First-principles data

Task: estimate the PBEsol result for a neutral Va(Sn) center (site 3 of 5) in Ni5ScSn5Zr4 in R3m (supercell of 45 atoms) (remark: doubtful: the average over energy may be far from the value at the Fermi level itself, and can even change the other way).
Answer: average DOS within approximately ±0.4 eV of the Fermi level 0.469 states/eV per atom

Q: What does HSE06 give for BiO12Sc6 in R-3?
A: The average DOS within approximately ±0.4 eV of the Fermi level is 0.427 states/eV per atom.

Task: estimate the r²SCAN result for a neutral H(i) center in Ge4PdRh3Sr2 in P-4m2 (supercell of 30 atoms).
Answer: average DOS within approximately ±0.4 eV of the Fermi level 0.560 states/eV per atom

Task: estimate the HSE06 result for TaW7 in Pm-3.
Answer: average DOS within approximately ±0.4 eV of the Fermi level 0.457 states/eV per atom, isotropic shear modulus μ (Hill approximation) 127.9 GPa, VRH Young's modulus 337.0 GPa, elastic stiffness coefficient c11 622.6 GPa, elastic stiffness coefficient c12 149.7 GPa and elastic stiffness coefficient c44 82.62 GPa

Task: estimate the PBEsol result for a Fe(Co) center (next to 4 Al and 4 Co) in AlCo3 in Fm-3m (site fraction 1/24).
Answer: average DOS within approximately ±0.4 eV of the Fermi level 1.136 states/eV per atom, spin polarization around the Fermi energy -62.79 %, net spin magnetisation per cell 32.77 μ_B and maximum atom-resolved spin moment 2.065 μ_B

Q: What does r²SCAN give for CrO6PbReSr in F-43m (remark: doubtful)?
A: The average DOS within approximately ±0.4 eV of the Fermi level is 0.230 states/eV per atom, the spin polarization around the Fermi energy is -99.35 % and the maximum atom-resolved spin moment is 2.569 μ_B.

Task: estimate the r2SCAN-L result for a neutral Va(Au) center in Au3Ca3Mg2 in P63/mcm (supercell of 32 atoms).
Answer: average DOS within approximately ±0.4 eV of the Fermi level 0.559 states/eV per atom

Q: What does r2SCAN+SOC give for A15 Nb3Si in Pm-3n?
A: The average DOS within approximately ±0.4 eV of the Fermi level is 1.018 states/eV per atom.

Task: estimate the PBEsol result for Ag6InSb in P4/mmm.
Answer: average DOS within approximately ±0.4 eV of the Fermi level 0.273 states/eV per atom

Task: estimate the r2SCAN+D3(BJ)-ATM+SOC result for a Ta(Nb) center (site 1 of 3) in ordered NbS0.5Se1.5 in P-6m2 (site fraction 1/12).
Answer: average DOS within approximately ±0.4 eV of the Fermi level 0.698 states/eV per atom

Q: What does r2SCAN+rVV10 give for a Ti(Ta) center (site 1 of 2) in 6R-tantalum diselenide (site fraction 1/8) (remark: doubtful: the cells may differ in a second way, such as a distortion that only some of them made, so their differences needn't come from the stated change)?
A: The average DOS within approximately ±0.4 eV of the Fermi level is 0.515 states/eV per atom.

Q: What does r²SCAN give for CGeSi in I41md?
A: The average DOS within approximately ±0.4 eV of the Fermi level is 0.115 states/eV per atom.

Task: estimate the BEEF-vdW result for a Sr(La) center in BIr2LaZn2 in P4/mmm (site fraction 1/4).
Answer: average DOS within approximately ±0.4 eV of the Fermi level 0.331 states/eV per atom

Q: What does PBEsol give for Bi4Sc5Te in I4/m?
A: The average DOS within approximately ±0.4 eV of the Fermi level is 0.367 states/eV per atom.

Q: What does r²SCAN give for an Ag(Pt) center (next to 8 Al and 2 Cu) in Al8CuPt2Rh in P422 (site fraction 1/4)?
A: The average DOS within approximately ±0.4 eV of the Fermi level is 0.397 states/eV per atom.

Task: estimate the PBEsol result for Pd substituting for Ta in Ta2Si in I4/mcm (1 in 16).
Answer: average DOS within approximately ±0.4 eV of the Fermi level 0.565 states/eV per atom

Q: What does LDA give for a neutral Al(Rh) center in Al3Mg2Rh in P63/mmc (supercell of 36 atoms)?
A: The average DOS within approximately ±0.4 eV of the Fermi level is 0.342 states/eV per atom.

Q: What does WC give for B2Ni3Pd in Fmm2?
A: The average DOS within approximately ±0.4 eV of the Fermi level is 0.608 states/eV per atom.

Q: What does HSE03 give for a neutral N(i) center in ordered Hf0.125Ti0.875N in Cmmm (supercell of 32 atoms)?
A: The average DOS within approximately ±0.4 eV of the Fermi level is 0.319 states/eV per atom.

Task: estimate the HSE06 result for a neutral C(Si) center (site 3 of 4) in C6MoSi4Zr in Pmm2 (supercell of 48 atoms).
Answer: average DOS within approximately ±0.4 eV of the Fermi level 0.143 states/eV per atom

Task: estimate the BEEF-vdW result for BiHfSbZr in P-3m1.
Answer: average DOS within approximately ±0.4 eV of the Fermi level 0.430 states/eV per atom

Task: estimate the HSE06 result for a Mg(In) center (site 2 of 3) in CoIn6 in P4/mmm (site fraction 1/24).
Answer: average DOS within approximately ±0.4 eV of the Fermi level 0.481 states/eV per atom

Task: estimate the r2SCAN+SOC result for Hf substituting for Ti (14-fold site) in Ti4Ru5Al in P4/mmm (25% Hf).
Answer: average DOS within approximately ±0.4 eV of the Fermi level 0.264 states/eV per atom

Task: estimate the r²SCAN result for NiAs-type titanium monoselenide.
Answer: average DOS within approximately ±0.4 eV of the Fermi level 0.672 states/eV per atom

Q: What does rev-vdW-DF2 give for Zr substituting for Pd in PdSe2 in Pa-3 (1 in 8)?
A: The average DOS within approximately ±0.4 eV of the Fermi level is 0.630 states/eV per atom.

Task: estimate the r²SCAN result for CoLa3Sn in Pm-3m.
Answer: average DOS within approximately ±0.4 eV of the Fermi level 0.622 states/eV per atom

Q: What does r²SCAN give for a neutral Hf interstitial in HfPtGa6 in R-3m (32-atom cell)?
A: The average DOS within approximately ±0.4 eV of the Fermi level is 0.318 states/eV per atom.

Q: What does HISS give for Se substituting for C (site 2 of 2) in Hf8C3N2 in C2/m (1 in 6)?
A: The average DOS within approximately ±0.4 eV of the Fermi level is 0.357 states/eV per atom.

Q: What does r²SCAN give for a Pt(Ru) center in BGa2Ru2Y in P4/mmm (site fraction 1/8)?
A: The average DOS within approximately ±0.4 eV of the Fermi level is 0.327 states/eV per atom.

Task: estimate the SG4 result for a C(N) center (next to 3 Ta and 3 Ti) in N5TaTi2W2 in P3m1 (site fraction 1/20).
Answer: average DOS within approximately ±0.4 eV of the Fermi level 0.431 states/eV per atom

Q: What does LDA give for a neutral Se(S) center (next to 3 Sn) in S2Se4Sn2Ta in P3m1 (supercell of 36 atoms)?
A: The average DOS within approximately ±0.4 eV of the Fermi level is 0.273 states/eV per atom.

Q: What does OFR2 give for a neutral Va(Mo) center (site 2 of 2) in ordered W0.625Mo0.375 in P4/mmm (supercell of 32 atoms)?
A: The average DOS within approximately ±0.4 eV of the Fermi level is 0.582 states/eV per atom.